At the r²SCAN+rVV10 level, monoclinic (CH4)8(CS2) (space group C2, no. 5) shows a net magnetic moment of 0.00 μB per atom.
According to r2SCAN, rhombohedral Sr3Ag9S8 (space group R3m, no. 160) has a net magnetic moment of 0.00 μB per atom.
At the LDA level, trigonal Lu3C (space group P-3m1, no. 164) shows a net magnetic moment of 0.00 μB per atom.
At the r2SCAN level, orthorhombic Be2AsN3 (space group Cmc21, no. 36) shows a net magnetic moment of 0.00 μB per atom.
At the r2SCAN level, BeB2O4 (space group I-42d) shows a net magnetic moment of 0.00 μB per atom.
At the r2SCAN level, Zr3AlO (space group Cmcm) shows a net magnetic moment of 0.00 μB per atom.
According to r²SCANh, triclinic La3AuMo6O24 (space group P1, no. 1) has a net magnetic moment of 0.00 μB per atom.
At the r2SCAN level, triclinic Sr5CaIr4O18 (space group P1, no. 1) shows a net magnetic moment of 0.00 μB per atom.
According to r2SCAN, monoclinic AlHfO3F (space group Pc, no. 7) has a net magnetic moment of 0.00 μB per atom.
According to r2SCAN, hexagonal TaFe3 (space group P63/mmc, no. 194) has a net magnetic moment of 1.42 μB per atom.
According to r²SCAN+rVV10, Rb2UO2Cl4·2H2O (space group P-1) has a net magnetic moment of 0.00 μB per atom.
At the r2SCAN level, monoclinic Sc12V8C19 (space group P2/m, no. 10) shows a net magnetic moment of 0.00 μB per atom.
At the r²SCAN+rVV10 level, Sr2CaF6 (space group Immm) shows a net magnetic moment of 0.00 μB per atom.
At the r2SCAN level, tetragonal NbRh4Zn2Ga (space group P4/mmm, no. 123) shows a net magnetic moment of 0.00 μB per atom.
According to HSE06, rhombohedral AlSiS (space group R-3m, no. 166) has a net magnetic moment of 0.00 μB per atom.
According to r2SCAN, monoclinic Ti5VC3 (space group C2/m, no. 12) has a net magnetic moment of 0.00 μB per atom.
At the PBEsol level, cubic Ta3VC4 (space group Pm-3m, no. 221) shows a net magnetic moment of 0.00 μB per atom.
According to r²SCAN+rVV10, rhombohedral Ba4Pt2Se (space group R-3m, no. 166) has a net magnetic moment of 0.00 μB per atom.
According to r²SCAN+rVV10, hexagonal CsMo3Se3 (space group P63/m, no. 176) has a net magnetic moment of 0.00 μB per atom.
At the r2SCAN level, VO(AsO4) (space group Cc) shows a net magnetic moment of 0.00 μB per atom.
At the r²SCAN+rVV10 level, rhombohedral NaNdS2 (space group R-3m, no. 166) (remark: 4f moments left out) shows a net magnetic moment of 0.00 μB per atom.
At the r2SCAN level, cubic Cu24Al7Sb (space group Pm-3m, no. 221) shows a net magnetic moment of 0.00 μB per atom.
At the r2SCAN level, orthorhombic HoNiSi2 (space group Cmcm, no. 63) (remark: 4f moments left out) shows a net magnetic moment of 0.00 μB per atom.
According to r²SCAN+rVV10, Cs2TeF6 (space group Fm-3m) has a net magnetic moment of 0.00 μB per atom.